First-principles data

A defect pair of a nitrogen dopant on an oxygen site and a scandium dopant on a hafnium site in baddeleyite-type HfO2 (charge +1, spin 1/2, on the O site with 3 Hf at a mean 2.08 Å, about C1 symmetry, nucleus: Hf with 6 O at 2.05 to 2.24 Å and 1 N at 2.22 Å, 2.22 Å from the atom with the most spin) was studied in DFT-HSE06 (remark: the isotropic part lacks core polarization), where its ¹⁷⁷Hf isotropic hyperfine parameter a_iso equals -18.9 MHz and its dipolar ¹⁷⁷Hf hyperfine coupling constant T (A∥ = a_iso + 2T) equals -0.95 MHz.